crystal	system	theory	remark	result
the transition state of the gas-phase reaction Si(CH3)2(N(CH3)2)2 + Si(OH)(CH3)(OSiH3)2 → Si(CH3)(OSiH3)2(OSi(CH3)2(N(CH3)2)) + HN(CH3)2	singlet path; second reactant: a molecular model of a silanol beside a methyl; surface modeled: a low-k organosilicate	ωB97X-D3(BJ)	-	magnitude of the imaginary frequency 96 cm-1; total Hirshfeld charge on the first reactant's atoms 0.37 e
HfCl<sub>2</sub>Br⁻ + Br dissociation channel of isolated HfCl<sub>2</sub>Br<sub>2</sub>⁻	-	ωB97M-V//ωB97X-D3(BJ)	not checked against measurements	dissociation energy at 0 K 4.37 eV